First-principles data

| Formula | System | Functional | Remark | Result |
|---|---|---|---|---|
| aqueous cleavage of the Si-As bond of SiH2(OH)-AsH2 (a cluster model of arsenic-doped silicon) by OH⁻ with N(CH3)4⁺ | extra explicit H2O: 3, etchant: 1 mol/L, preassociated, mechanism: associative | ωB97M-V/SMD//B3LYP-D4 | this method missed its lab check | Gibbs energy barrier at 25 °C (largest rise from the reactants or any minimum reached first) 59.8 kJ/mol; log10 of the Eyring rate per bond in s⁻¹ (25 °C, 1 mol/L of preassociated etchant) 2.3 |
| the aqueous oxidation of the Ge-Sn bond of GeF3-SnH3 (a cluster model of GeSn) by HO2⁻ | 3 further explicit waters, etchant at 1 mol/L, multistep oxidation | ωB97M-V/SMD//B3LYP-D4 | this method missed its lab check; another path, with a much lower barrier, may be taken instead; a lower path may exist; probably too high, as this functional overestimates saddles with a long O-O bond | Gibbs energy barrier at 25 °C (largest rise from the reactants or any minimum reached first, even off the path) 81.8 kJ/mol; log10 of the Eyring rate per bond in s⁻¹ (25 °C, 1 mol/L of etchant) -1.5 |
| Si-O bond-breaking step in wet etching of borosilicate glass (cluster model Si(OH)3-OB(OH)3⁻) by aqueous H2PO4⁻ | 3 additional explicit water molecules, 1 M etchant, associative mechanism | PBE0-D3(BJ)/SMD//B3LYP-D4 | this method missed its lab check; continuum solvation is poor at so high a charge | Gibbs energy barrier at 25 °C (largest rise from the reactants or any minimum reached first) 55.2 kJ/mol; log10 of the Eyring rate per bond in s⁻¹ (25 °C, 1 mol/L of etchant) 3.1 |
| the aqueous cleavage of the B-N bond of B(NH2)(OH)-NHB(NH2)2 (a cluster model of boron nitride) by water (helped by H3PO4) | 3 further explicit waters, etchant at 1 mol/L, an alternative to the lowest path found, associative path | ωB97M-V/C-PCM//B3LYP-D4 | this method missed its lab check | Gibbs energy barrier at 25 °C (largest rise from the reactants or any minimum reached first) 69.2 kJ/mol |
| Ge–Si bond oxidation by aqueous H2O2/NH3 in the Ge(OH)3-SiH3 cluster model of SiGe | microsolvated by 3 additional waters, 1 M etchant with its components preassociated, oxidation via a stepwise route | ωB97M-V/SMD//B3LYP-D4 | this method missed its lab check; ωB97M-V's barriers for Ge and SiGe are far above those from measured etch rates | Gibbs energy barrier at 25 °C (largest rise from the reactants or any minimum reached first) 64.6 kJ/mol; log10 of the Eyring rate per bond in s⁻¹ (25 °C, 1 mol/L of preassociated etchant) 1.5 |
| NH4⁺-assisted cleavage by F⁻ of the Ge–Si bond in a Ge(OH)3-SiH3 cluster representing SiGe in water | extra explicit H2O: 3, etchant: 1 mol/L, preassociated, mechanism: associative | PBE0-D3(BJ)/SMD//B3LYP-D4 | this method missed its lab check; ωB97M-V's barriers for Ge and SiGe are far above those from measured etch rates | Gibbs energy barrier at 25 °C (largest rise from the reactants or any minimum reached first) 147.3 kJ/mol; log10 of the Eyring rate per bond in s⁻¹ (25 °C, 1 mol/L of preassociated etchant) -13.0 |
| the aqueous cleavage of the Hf-O bond of Hf(OH)3-OHf(OH)3 (a cluster model of HfO2) by HF2⁻ with NH4⁺ | 3 further explicit waters, etchant at 1 mol/L, its parts already together, an alternative to the lowest path found, a path on which the metal first binds the new group | ωB97M-V/C-PCM//B3LYP-D4 | this method missed its lab check; the metal has fewer neighbors than in many solids, so may react far more easily than its film; the metal may hold too few waters; ωB97M-V's barriers on metals are below measured ones; forms with a further bridge, which can be much lower, were left out | Gibbs energy barrier at 25 °C (largest rise from the reactants or any minimum reached first) 53.6 kJ/mol |
| aqueous oxidation of the Si-H bond of Si(OSiH3)2(SiH3)-H (a cluster model of silicon's native oxide) by H2O2 with F⁻ | microsolvated by 3 additional waters, 1 M etchant with its components preassociated, oxidation via a stepwise route | r²SCAN-D4/SMD//B3LYP-D4 | this method missed its lab check | Gibbs energy barrier at 25 °C (largest rise from the reactants or any minimum reached first) 44.2 kJ/mol; log10 of the Eyring rate per bond in s⁻¹ (25 °C, 1 mol/L of preassociated etchant) 5.0 |
| Hf-O bond cleavage in the Hf(OH)3-OY(OH)2(H2O) cluster model of doped or mixed HfO2 by H3PO4 in aqueous solution | extra explicit waters: 3, etchant: 1 M, path: new group binds to the metal first | LC-ωPBE-D3(BJ)/SMD//B3LYP-D4 | this method missed its lab check; the metal has fewer neighbors than in many solids, so may react far more easily than its film; the metal may hold too few waters; ωB97M-V's barriers on metals are below measured ones; forms with a further bridge, which can be much lower, were left out | Gibbs energy barrier at 25 °C (largest rise from the reactants or any minimum reached first, even off the path) 51.4 kJ/mol; log10 of the Eyring rate per bond in s⁻¹ (25 °C, 1 mol/L of etchant) 3.8 |
| the aqueous cleavage of the Si-Si bond of SiF3-SiF3 (a cluster model of silicon) by F⁻ | 3 further explicit waters, etchant at 1 mol/L, associative path | r²SCAN-D4/SMD//B3LYP-D4 | this method missed its lab check | Gibbs energy barrier at 25 °C (largest rise from the reactants or any minimum reached first) 53.8 kJ/mol; log10 of the Eyring rate per bond in s⁻¹ (25 °C, 1 mol/L of etchant) 3.4 |
| SiF3-NHSi(NH2)3 + H2O reaction in aqueous solution (Si–N cleavage, silicon nitride cluster model) | pure water, 3 explicit water molecules added, via the associative pathway | PBE0-D3(BJ)/SMD//B3LYP-D4 | this method missed its lab check; ωB97M-V's Si-N barriers are far below those from measured etch rates | Gibbs energy barrier at 25 °C (largest rise from the reactants or any minimum reached first) 45.5 kJ/mol; log10 of the Eyring rate per bond in s⁻¹ (25 °C, in pure water) 4.8 |
| neutral aqueous hydrolysis of Si(OH)2F–OSiH3 (a cluster mimicking SiO2) at the Si–O bond | 1 additional explicit water molecule(s), neat water, associative pathway | DLPNO-CCSD(T)/CBS//B3LYP-D4 plus ωB97M-V/SMD solvation | this method missed its lab check | Gibbs energy barrier at 25 °C (largest rise from the reactants or any minimum reached first) 91.4 kJ/mol; log10 of the Eyring rate per bond in s⁻¹ (25 °C, in pure water) -3.2 |
| neutral aqueous hydrolysis of Si(OH)2F–GeH3 (a cluster mimicking SiGe) at the Si–Ge bond | pure water, 3 explicit water molecules added, via the associative pathway | ωB97M-V/SMD//B3LYP-D4 | this method missed its lab check; ωB97M-V's barriers for Ge and SiGe are far above those from measured etch rates | Gibbs energy barrier at 25 °C (largest rise from the reactants or any minimum reached first) 70.9 kJ/mol; log10 of the Eyring rate per bond in s⁻¹ (25 °C, in pure water) 0.4 |
| the aqueous cleavage of the Si-N bond of Si(NH2)2-NH in the ring Si(NH2)2NH(SiH2NH)3 (a cluster model of silicon nitride) by HF2⁻ | 3 further explicit waters, etchant at 1 mol/L, associative path | ωB97M-V/C-PCM//B3LYP-D4 | this method missed its lab check; probably overstates the barrier, as another protonated group would leave first; ωB97M-V's Si-N barriers are far below those from measured etch rates | Gibbs energy barrier at 25 °C (largest rise from the reactants or any minimum reached first) 66.3 kJ/mol; log10 of the Eyring rate per bond in s⁻¹ (25 °C, 1 mol/L of etchant) 1.2 |
| Si–N bond cleavage in SiF3-N(CH3)2 (a cluster model of SiCN) by HF together with H3O⁺ in aqueous solution | extra explicit H2O: 3, etchant: 1 mol/L, preassociated, mechanism: associative | LC-ωPBE-D3(BJ)/SMD//B3LYP-D4 | this method missed its lab check; ωB97M-V's Si-N barriers are far below those from measured etch rates | Gibbs energy barrier at 25 °C (largest rise from the reactants or any minimum reached first) 74.0 kJ/mol; log10 of the Eyring rate per bond in s⁻¹ (25 °C, 1 mol/L of preassociated etchant) -0.2 |
| oxidation of the Si-H bond in the SiGe cluster model Si(GeH3)3-H by aqueous peracetic acid | 3 extra explicit H2O, [etchant] = 1 M, multistep oxidation, not the lowest path found | LC-ωPBE-D3(BJ)/SMD//B3LYP-D4 | this method missed its lab check | Gibbs energy barrier at 25 °C (largest rise from the reactants or any minimum reached first) 164.3 kJ/mol |
| the aqueous cleavage of the Si-C bond of Si(OSiH3)(OH)2-CH3 (a cluster model of a low-k organosilicate) by H3PO4 | 3 further explicit waters, etchant at 1 mol/L, an alternative to the lowest path found, dissociative path | ωB97M-V/SMD//B3LYP-D4 | this method missed its lab check; rough, as a constrained structure stands in for a saddle | Gibbs energy barrier at 25 °C (largest rise from the reactants or any minimum reached first) 184.2 kJ/mol |
| Si–Ge bond cleavage in Si(GeH3)3-GeH3 (a cluster model of SiGe) by HF together with H3O⁺ in aqueous solution | explicit solvation by 3 extra waters, 1 molar etchant in preassociated form, direct channel, not via an adduct | ωB97M-V/SMD//B3LYP-D4 | this method missed its lab check; ωB97M-V's barriers for Ge and SiGe are far above those from measured etch rates | Gibbs energy barrier at 25 °C (largest rise from the reactants or any minimum reached first) 143.3 kJ/mol; log10 of the Eyring rate per bond in s⁻¹ (25 °C, 1 mol/L of preassociated etchant) -12.3 |
| cleavage of the Sc–N bond by H3PO4 in water for the ScCl2(H2O)-NHSc(OH)2(H2O) cluster model of ScN | extra explicit waters: 3, etchant: 1 M, path: new group binds to the metal first | PBE0-D3(BJ)/SMD//B3LYP-D4 | this method missed its lab check; rough, as its top isn't a saddle; the metal has fewer neighbors than in many solids, so may react far more easily than its film; the metal may hold too few waters; ωB97M-V's barriers on metals are below measured ones; forms with a further bridge, which can be much lower, were left out | Gibbs energy barrier at 25 °C (largest rise from the reactants or any minimum reached first, even off the path) 73.3 kJ/mol; log10 of the Eyring rate per bond in s⁻¹ (25 °C, 1 mol/L of etchant) -0.1 |
| SiF3-NHSiH3 + H2O reaction in aqueous solution (Si–N cleavage, silicon nitride cluster model) | pure water, 6 explicit water molecules added, via the associative pathway | r²SCAN-D4/SMD//B3LYP-D4 | this method missed its lab check; rough, as its top isn't a saddle; ωB97M-V's Si-N barriers are far below those from measured etch rates | Gibbs energy barrier at 25 °C (largest rise from the reactants or any minimum reached first) 24.2 kJ/mol; log10 of the Eyring rate per bond in s⁻¹ (25 °C, in pure water) 8.5 |
| the aqueous cleavage of the Ge-Si bond of Ge(OH)3-SiH3 (a cluster model of SiGe) by HF2⁻ with NH4⁺ | 3 further explicit waters, etchant at 1 mol/L, its parts already together, a second alternative to the lowest path found, associative path | LC-ωPBE-D3(BJ)/SMD//B3LYP-D4 | this method missed its lab check; a structure keeps a stray imaginary mode; ωB97M-V's barriers for Ge and SiGe are far above those from measured etch rates | Gibbs energy barrier at 25 °C (largest rise from the reactants or any minimum reached first) 181.1 kJ/mol |
| the aqueous cleavage of the Sn-O bond of Sn(OH)3-OSn(OH)3 (a cluster model of SnO2) by HF2⁻ | 3 further explicit waters, etchant at 1 mol/L, a path on which the metal first binds the new group | PBE0-D3(BJ)/SMD//B3LYP-D4 | this method missed its lab check; the metal has fewer neighbors than in many solids, so may react far more easily than its film; the metal may hold too few waters; ωB97M-V's barriers on metals are below measured ones; forms with a further bridge, which can be much lower, were left out | Gibbs energy barrier at 25 °C (largest rise from the reactants or any minimum reached first) 50.9 kJ/mol; log10 of the Eyring rate per bond in s⁻¹ (25 °C, 1 mol/L of etchant) 3.9 |
| the aqueous oxidation of the Si-Si bond of SiHF-Si on an edge of a ten-atom cage cut from silicon and capped with H, as on a (100) face (a cluster model of silicon) by H2O2 with NH3 | 3 further explicit waters, etchant at 1 mol/L, its parts already together, multistep oxidation | PBE0-D3(BJ)/SMD//B3LYP-D4 | this method missed its lab check | Gibbs energy barrier at 25 °C (largest rise from the reactants or any minimum reached first) 31.2 kJ/mol; log10 of the Eyring rate per bond in s⁻¹ (25 °C, 1 mol/L of preassociated etchant) 7.3 |
| cleavage of the Hf–O bond by aqueous HF2⁻ in the Hf(OH)F2-OHf(OH)3 cluster model of HfO2 | extra explicit waters: 3, etchant: 1 M, path: new group binds to the metal first | r²SCAN-D4/SMD//B3LYP-D4 | this method missed its lab check; the metal has fewer neighbors than in many solids, so may react far more easily than its film; the metal may hold too few waters; ωB97M-V's barriers on metals are below measured ones; forms with a further bridge, which can be much lower, were left out | Gibbs energy barrier at 25 °C (largest rise from the reactants or any minimum reached first) 56.8 kJ/mol; log10 of the Eyring rate per bond in s⁻¹ (25 °C, 1 mol/L of etchant) 2.8 |
| the aqueous cleavage of the Si-N bond of Si(OH)3-NH2 (a cluster model of silicon nitride) by HF | no further explicit waters, etchant at 1 mol/L, associative path | ωB97M-V/C-PCM//B3LYP-D4 | this method missed its lab check; ωB97M-V's Si-N barriers are far below those from measured etch rates | Gibbs energy barrier at 25 °C (largest rise from the reactants or any minimum reached first) 19.8 kJ/mol; log10 of the Eyring rate per bond in s⁻¹ (25 °C, 1 mol/L of etchant) 9.3 |
| aqueous cleavage of the Zn-O bond of Zn(OH)(H2O)2-OSn(OH)3 (a cluster model of an oxide of In, Ga, Zn or Sn, such as IGZO or ITO) by HF with H3O⁺ | 3 extra explicit H2O, [preassociated etchant] = 1 M, via initial coordination of the entering group to the metal | ωB97M-V/C-PCM//B3LYP-D4 | this method missed its lab check; the metal has fewer neighbors than in many solids, so may react far more easily than its film; the metal may hold too few waters; ωB97M-V's barriers on metals are below measured ones; forms with a further bridge, which can be much lower, were left out | Gibbs energy barrier at 25 °C (largest rise from the reactants or any minimum reached first) 54.4 kJ/mol; log10 of the Eyring rate per bond in s⁻¹ (25 °C, 1 mol/L of preassociated etchant) 3.3 |
| wet chemical oxidation of the Ge-Si bond in SiGe (cluster model GeH3-SiH3) by ClO⁻ in water | single-step oxidation in 1 M etchant, 3 extra water molecules treated explicitly | ωB97M-V/C-PCM//B3LYP-D4 | this method missed its lab check; only the oxidant's O transfer was searched, and its Cl transfer may be much faster; ωB97M-V's barriers for Ge and SiGe are far above those from measured etch rates | Gibbs energy barrier at 25 °C (largest rise from the reactants or any minimum reached first) 58.8 kJ/mol; log10 of the Eyring rate per bond in s⁻¹ (25 °C, 1 mol/L of etchant) 2.5 |
| the aqueous cleavage of the In-O bond of In(OH)2(H2O)-OIn(OH)2(H2O) (a cluster model of In2O3) by H3PO4 | 3 further explicit waters, etchant at 1 mol/L, a path on which the metal first binds the new group | ωB97M-V/C-PCM//B3LYP-D4 | this method missed its lab check; the metal has fewer neighbors than in many solids, so may react far more easily than its film; the metal may hold too few waters; ωB97M-V's barriers on metals are below measured ones; forms with a further bridge, which can be much lower, were left out | Gibbs energy barrier at 25 °C (largest rise from the reactants or any minimum reached first) 41.7 kJ/mol; log10 of the Eyring rate per bond in s⁻¹ (25 °C, 1 mol/L of etchant) 5.5 |
| the aqueous cleavage of the Si-O bond of Si(CH3)F2-OSiH3 (a cluster model of a low-k organosilicate) by water | 3 further explicit waters, in pure water, associative path | ωB97M-V/SMD//B3LYP-D4 | this method missed its lab check | Gibbs energy barrier at 25 °C (largest rise from the reactants or any minimum reached first) 73.8 kJ/mol; log10 of the Eyring rate per bond in s⁻¹ (25 °C, in pure water) -0.1 |
| the aqueous oxidation of the Si-Ge bond of SiH3-GeH3 (a cluster model of SiGe) by H2O2 with NH3 | 3 further explicit waters, etchant at 1 mol/L, its parts already together, an alternative to the lowest path found, multistep oxidation | LC-ωPBE-D3(BJ)/SMD//B3LYP-D4 | this method missed its lab check; the vibrations don't confirm a saddle; ωB97M-V's barriers for Ge and SiGe are far above those from measured etch rates | Gibbs energy barrier at 25 °C (largest rise from the reactants or any minimum reached first) 130.4 kJ/mol |
| acidic Ge–Si hydrolysis (cluster: Ge(SiH3)2(OH)-SiH3, model for: SiGe, etchant: aq. H3O⁺) | microsolvated by 3 additional H2O, c(etchant) = 1 mol/L, direct path without an adduct | ωB97M-V/C-PCM//B3LYP-D4 | this method missed its lab check; probably too high, as the hydronium must stay beside the bond; ωB97M-V's barriers for Ge and SiGe are far above those from measured etch rates | Gibbs energy barrier at 25 °C (largest rise from the reactants or any minimum reached first) 188.6 kJ/mol; log10 of the Eyring rate per bond in s⁻¹ (25 °C, 1 mol/L of etchant) -20.2 |
| the aqueous cleavage of the Ti-O bond of Ti(OH)3-OTi(OH)3 (a cluster model of TiO2) by HF | 1 further explicit water, etchant at 1 mol/L, an alternative to the lowest path found, a path on which the metal first binds the new group | r²SCAN-D4/SMD//B3LYP-D4 | this method missed its lab check; the metal has fewer neighbors than in many solids, so may react far more easily than its film; the metal may hold too few waters; ωB97M-V's barriers on metals are below measured ones; forms with a further bridge, which can be much lower, were left out | Gibbs energy barrier at 25 °C (largest rise from the reactants or any minimum reached first) 47.4 kJ/mol |